Calculated properties

Q: What does r²SCAN give for hexagonal SiC (4H, P6₃mc) with 3.0×10²¹ Ti atoms/cm³ occupying 6.25% of the C positions (periodic array of neutral dopants, site beside 4 Si (quasi-cubic), at the undoped r2SCAN lattice, site symmetry m, no spin-orbit coupling) (remark: not checked against measurements; the structure may be peculiar to so small a cell)?
A: The number of mobile carriers per dopant in the bands of the host is 0.00.